Computed values

According to r²SCAN+rVV10, a bcc K(110)/rhombohedral LaAlO₃(112̄0) junction has a shortest distance across of 2.58 Å and an interface dipole of -0.423 eV.
According to r²SCAN+rVV10, a tetragonal BaMoO₄(001)/tetragonal AgLaOS(001) junction has a shortest distance across of 2.38 Å and an interface dipole of -0.348 eV.